ZnO–GeO2–SnO2 glass (46 mol% ZnO, 29 mol% GeO2, 25 mol% SnO2) by r2SCAN (remark: a learned potential made the glass) -> zero-frequency dielectric constant 12.8
Co55Ti10B35 glass (at.%) by r2SCAN (remark: a learned potential made the glass) -> ρ 7.338 g/cm³, average coordination number Z 11.6, average bond distance 2.355 Å, formation energy E_f -0.165 eV per atom
Al2O3–MgO–Nb2O5 glass (58.5 mol% Al2O3, 37.4 mol% MgO, 4.1 mol% Nb2O5) by r2SCAN+rVV10 (remark: a learned potential made the glass) -> ρ 3.240 g/cm³, Young's modulus of elasticity 145 GPa, average cation coordination number 4.69, average bond distance 1.874 Å, formation energy E_f -3.15 eV per atom
amorphous Ga37Sn30Zr22Zn11 oxide by r2SCAN (remark: a learned potential made the glass) -> zero-frequency dielectric constant 15.0
amorphous Si69Zn31 oxide by r2SCAN with HSE06's shift (remark: a learned potential made the glass) -> theoretical E_Tauc 4.67 eV, n at 633 nm 1.568
In12Ge17Te71 glass (at.%) by r2SCAN with HSE06's shift (remark: a learned potential made the glass) -> n at 1550 nm 4.373
In18Sb20Te52S10 glass (at.%) by r2SCAN with HSE06's shift (remark: a learned potential made the glass) -> n at 1550 nm 3.890
Si0.83B0.17O1.25N0.44 glass by r2SCAN+rVV10 (remark: a learned potential made the glass) -> ρ 2.462 g/cm³, Young's modulus of elasticity 106 GPa, average cation coordination number 3.81, average bond distance 1.627 Å, formation energy E_f -2.32 eV per atom
ZrO0.8N0.8 glass by r2SCAN with HSE06's shift (remark: a learned potential made the glass) -> theoretical E_Tauc 2.99 eV, n at 633 nm 2.614
Ta2O5–Nb2O5 glass (84 mol% Ta2O5, 16 mol% Nb2O5) by r2SCAN (remark: a learned potential made the glass) -> zero-frequency dielectric constant 22.1
SiO2–P2O5–Al2O3 glass (87.6 mol% SiO2, 6.7 mol% P2O5, 5.6 mol% Al2O3) by r2SCAN with HSE06's shift (remark: a learned potential made the glass) -> theoretical E_Tauc 7.48 eV, n at 633 nm 1.470
Ge33Te17Se50 glass (at.%) by r2SCAN (remark: a learned potential made the glass) -> zero-frequency dielectric constant 11.0